Computed values

With r²SCANh, we obtain for matlockite-type strontium chloride fluoride (P4/nmm) an E_f of -3.6 eV atom⁻¹.